PBEsol gives a (001) slab of ZnAs2 (zinc diarsenide) (P4_32_12) (4.8 Å film) a theoretical smallest direct gap of 1.601 eV. Experimentally, bulk ZnAs2 (P21/c) has a band gap of 0.92 eV.

r²SCAN gives a (010)-oriented ordered Cd0.2Hg0.8S surface (Cm) (6.2 Å film) a surface energy of 0.32 J/m².

PBEsol predicts that HfTi4MoN6 (C2/m) has a bulk modulus of 296 GPa.

AM05 gives a (11-20)-oriented KCdBiCl6 surface (P312) (10.4 Å film) (remark: doubtful: it includes the strain energy of another functional's geometry) a surface energy of 0.20 J/m².

PBEsol predicts that Ti5MnRh4 (P4/mmm) has an elastic constant C33 of 296.2 GPa, an elastic constant C44 of 57.49 GPa, a Poisson's ratio (Hill average) of 0.356, a longitudinal speed of sound in a polycrystal of 5.944 km/s, a transverse speed of sound in a polycrystal of 2.810 km/s and an elastic Debye temperature of 390.0 K.

r2SCAN+SOC gives the (110) surface of NpO2 (Fm-3m) (3.8 Å film) a net moment of 0.96 μB per atom.

rev-vdW-DF2 gives Sn3Ge5Se2Te6 (Cm) a theoretical widest gap near the Fermi level of 0.258 eV and a theoretical gap between filled and empty levels of 0.258 eV.

HSE06 predicts that a (100)-oriented alpha-molybdenum monoboride surface (4.7 Å film) has a density of states within about 0.2 eV of the Fermi level of 0.465 states/eV per atom.

PET-OMAD-S (machine-learned potential) gives Ti2W2CN (I-4m2) a shear modulus (Hill average) of 96.09 GPa, a Young's modulus (Hill average) of 251.7 GPa, an elastic constant C11 of 452.4 GPa, an elastic constant C12 of 159.5 GPa, an elastic constant C13 of 162.8 GPa and an elastic constant C33 of 226.5 GPa.

r2SCAN+D3(BJ)-ATM gives Cs_{i}^× in Cs2AuBi (Cmcm) (32-atom cell, from the pure elements) (remark: doubtful) a defect formation energy of 1.10 eV.

PBEsol gives Ag5Pb2O6 (P-31m) a density of states within about 0.4 eV of the Fermi level of 0.113 states/eV per atom.

PBEsol predicts that Al_{Si} in YAu2Si2 (I4/mmm) (1 in 10) has a substitution energy of -0.17 eV.